Calculated properties

non-crystalline In-Ga oxide of metal composition In:Ga = 1:5, O atom (bonded to 1 In and 2 Ga at 1.86 to 2.20 Å) (the higher in coupling of 2 such), defect-free, quenched sample 8
functional: LAK on r²SCAN geometries
remark: such values missed their lab check; a learned potential made the glass
C_Q (e²qQ/h) of ¹⁷O: 4.61 MHz

ferroelectric orthorhombic hafnium oxide, strontium–strontium complex (Sr_Hf–Sr_Hf), charge -1, spin 1/2, about C1 symmetry, nucleus: Hf with 7 O at 2.02 to 2.29 Å, 3.99 Å from the atom with the most spin
functional: DD-PBE0 on HSE06 geometries
remark: the electron may be partly the host's own; the isotropic part lacks core polarization
¹⁷⁷Hf isotropic hyperfine parameter a_iso: 27.2 MHz
axial part (A∥ − A_iso)/2 of the ¹⁷⁷Hf hyperfine tensor: 6.09 MHz